Calculated properties

## Fe7Al (I4/mmm), silicon atom occupying an aluminum lattice site, 1 in 4
GGA-PBEsol results
a: 3.953 Å
c lattice constant: 11.22 Å
average distance from the impurity site to the 8 nearest atoms: 2.410 Å
per-atom volume change ΔV/V0: -0.850 %

## MnVB6 (Cm)
DFT-LDA results
total magnetic moment per atom: 0.1 Bohr magnetons per atom

## Mg2Pd3Zn (P4/mmm)
PET-OMat-S (machine-learned potential) results
remark: without LO-TO splitting
maximum zone-center phonon frequency (no LO-TO splitting): 278 cm^-1

## HfZrNb2N4 (P3m1)
GGA-PBEsol results
formation energy from the elements: -1.6 eV per atom

## CaV2O6 (C2/m), Ti substituting for V, 1 in 6
DD-PBE0 results
theoretical HOMO-LUMO energy gap ΔEHL: 2.860 eV
M_tot per cell: 1 μB
highest spin moment of any atom: 0.584 μB

## HfSeTe (C2/m)
r²SCAN results
remark: doubtful: the gap is so narrow that the bands may be crossed or inverted
theoretical minimum direct band gap: 0.332 eV

## CaPb4S5 (Immm), neutral Ca-on-Pb antisite (site 2 of 2), 30-atom cell, from the pure elements
WC results
remark: doubtful: it includes the strain energy of another functional's geometry
defect formation energy: -3.3 eV

## TiW6 (R-3m), neutral tungsten on the titanium site, 28-atom cell
GGA-PBEsol results
density of states N(E) averaged over approximately EF ± 0.4 eV: 0.422 states/eV per atom

## Mg2TiRh4In (P4/mmm), tin atom occupying an indium lattice site, 1 in 4
r²SCAN results
substitutional energy: -0.4 eV

## PtPd8Sn2 (Immm), (001) facet, 11.8 Å film
DFT-LDA results
vacuum work function: 5.1 eV

## Ba2UMnO6 (Fm-3m), neutral uranium on the manganese site, 40-atom cell
GGA-PBEsol results
M_tot per cell: 19 μB
highest spin moment of any atom: 3.900 μB

## ordered LaGa0.5Al3.5 (P4mm), cerium atom occupying a lanthanum lattice site (next to 12 Al and 4 Ga), 1 in 8
GGA-PBEsol results
spin polarization near EF: 17.09 %

## GdYSc2O6 (Pmn2_1)
r²SCAN results
hole effective mass mh* harmonically averaged over directions: 1.034 m_0
Hill-averaged shear modulus GH: 88.97 GPa
isotropic Young's modulus in the Voigt–Reuss–Hill (VRH) scheme: 228.8 GPa
maximum zone-centre vibrational frequency of the computational cell: 664.9 cm^-1
highest spin moment of any atom: 6.915 μB
alloy formation enthalpy from the Pnma parent compounds GdScO3 and YScO3: 0.399 meV/atom

## α-potassium octahydridotriborate, zinc atom occupying a boron lattice site (4-fold site), 8.33% Zn
MGGAC results
theoretical max. energy gap near EF: 4.734 eV
theoretical HOMO-LUMO energy gap ΔEHL: 1.399 eV

## Sr2VN3 (C2/c), (001) facet, 18.3 Å film
HISS+SOC results
theoretical minimum direct band gap: 3.165 eV

## WTi2O6 (P-31m), (10-10) facet, 4.3 Å film
GGA-PBEsol results
density of states N(E) averaged over approximately EF ± 0.2 eV: 0.522 states/eV per atom
spin polarization near EF: -5.21 %
highest spin moment of any atom: 0.314 μB

## MgBeZn2O4 (I-42m), neutral zinc-site vacancy, 40-atom cell, from the pure elements
PET-OMat-S (machine-learned potential) results
defect formation energy: 5.1 eV

## In4AlAs3Sb2 (Cm)
r²SCAN results
shortest interatomic distance d_min: 2.466 Å

## WRu3 (I4/mmm), (100) facet, 9.5 Å film
TM results
vacuum work function: 4.7 eV

## Sc2Te3 (R-3c)
HSE results
theoretical energy band gap: 0.8 eV

## LaPt5Sb (P-1), neutral lanthanum-site vacancy (20-fold site), 42-atom cell
optPBE-vdW results
density of states N(E) averaged over approximately EF ± 0.4 eV: 0.641 states/eV per atom

## SnInS2Br (P2_1/m), sheet, 1 layer
SCAN results
remark: doubtful: it includes the strain energy of another functional's geometry
formation energy from the elements: -0.7 eV per atom

## In6P2As3Sb (P2/m), neutral phosphorus-site vacancy, 24-atom cell
r²SCAN results
avg. 1NN radial relaxation around the defect (+ outward, − inward): 0.261 Å
maximum displacement of a host atom from its unrelaxed position: 0.320 Å

## D03 trimanganese silicide, zinc atom occupying a manganese lattice site (next to 8 Mn), 1 in 24
r²SCAN results
remark: doubtful
a: 5.633 Å
per-atom volume change ΔV/V0: 3.456 %